DFT results

With DSH, we obtain for B4 MgS a theoretical band gap of 5.47 eV.
Calculations on Co4Nb3V in I4/mmm with HSE yield a density of states within about 0.4 eV of the Fermi level of 0.833 states/eV per atom, a highest zone-centre vibration of the computed cell of 296.4 cm⁻¹ and an energy of mixing from CoV and CoNb in the P4/mmm structure of 28.55 meV/atom.
Calculations on TaSc<sub>3</sub>N<sub>4</sub> in #65 with OFR2 yield a volume of 10.9 Å³/atom.
With optB88-vdW, we obtain for AgYSr<sub>2</sub>S<sub>4</sub> in #10 a theoretical smallest direct gap of 1.447 eV.
Calculations on AuTa in #129 (under uniaxial strain of +2.4% in the [100] direction) with AM05 yield a density of states within about 0.2 eV of the Fermi level of 0.748 states/eV per atom and a mean Fermi velocity of 5.176 10⁵ m/s.
With HSE, we obtain for Al<sub>2</sub>CuAuSe<sub>4</sub> in #82 a lattice constant a of 5.760 Å, a lattice constant c of 11.13 Å, a density of 5.669 g/cm³, a mean distance to the nearest neighbour of 2.435 Å, a shortest distance from Au to its first shell of neighbours of 2.606 Å and a longest distance from Au to its first shell of neighbours of 2.606 Å.
Calculations on In<sub>4</sub>PAs<sub>3</sub> in #6 with r²SCAN yield a mean distance from the In site to its 4 nearest neighbours of 2.624 Å.
With AM05, we obtain for MnCo4Al2In in Pmmm a net moment of 0.56 μB/atom.